## low-density a-InGaZnO4 (ρ = 5.24 g/cm³), Zn atom (bonded to 4 O at 1.92 to 2.01 Å), pristine, quenched model 8
r2SCAN with semicore states results
remark: such values missed their lab check; a learned potential made the glass
⁶⁷Zn NQCC (C_Q): 18.9 MHz